Calculated properties

h-BN (P63/mmc), O on N's site next to Si on B's site, at the measured lattice, charge +1, spin 1/2, about Cs symmetry, nucleus: N with 3 B at 1.45 to 1.46 Å, 2.91 Å from the atom with the most spin; r2SCAN on HSE06 geometries; quadrupole coupling eQVzz/h of ¹⁴N: 0.14 MHz; net spin on the atom (in its Voronoi cell): 0.103 electrons